1. gaseous HC3N, name: cyanoacetylene: B2GP-PLYP-D3(BJ)//ωB97X-D3(BJ) vertical IP 11.78 eV, IP_ad 11.58 eV, adiabatic EA 0.09 eV
2. gaseous Se(iPr)Cl, name: chloro(isopropyl)selenium: r2SCAN-D4//ωB97X-D3(BJ) (remark: not checked against measurements) vertical IP 8.42 eV, IP_ad 8.33 eV, EA (vertical) 0.23 eV, adiabatic EA 1.58 eV, negative-ion vertical detachment energy 2.82 eV
3. gaseous YH2(NH2), name: amidodihydridoyttrium: B2GP-PLYP-D3(BJ)//ωB97X-D3(BJ) (remark: not checked against measurements) vertical IP 8.96 eV, ionization energy (adiabatic, cation rearranged) 6.82 eV, EA (vertical) 0.29 eV, adiabatic EA 0.59 eV, negative-ion vertical detachment energy 0.73 eV
4. gaseous In(NMe2), name: (dimethylamido)indium: ωB97M-V//ωB97X-D3(BJ) (remark: not checked against measurements) vertical IP 7.39 eV, IP_ad 6.85 eV, EA (vertical) 0.04 eV
5. gaseous SiCl(OSiH3), name: chloro(siloxo)silicon: ωB97M-V//ωB97X-D3(BJ) (remark: not checked against measurements) vertical IP 9.90 eV, IP_ad 9.13 eV, EA (vertical) 0.23 eV, adiabatic EA 0.59 eV, negative-ion vertical detachment energy 0.88 eV
6. gaseous BClBr, name: bromochloroboron: CCSD(T)//ωB97X-D3(BJ) (remark: not checked against measurements) vertical IP 8.56 eV, EA (vertical) 0.84 eV, adiabatic EA 1.58 eV, negative-ion vertical detachment energy 2.42 eV
7. gaseous MgH(tBu), name: (tert-butyl)hydridomagnesium: r2SCAN-D4//ωB97X-D3(BJ) (remark: not checked against measurements) vertical IP 7.59 eV, IP_ad 6.93 eV, adiabatic EA 0.44 eV, negative-ion vertical detachment energy 0.86 eV
8. gaseous BMe2(OH2), name: aquadimethylboron: ωB97M-V//ωB97X-D3(BJ) (remark: not checked against measurements) vertical IP 5.85 eV, IP_ad 4.48 eV, AEA (anion consists of loosely bound fragments) 0.53 eV, vertical detachment energy of the anion (weakly bound fragments) 1.01 eV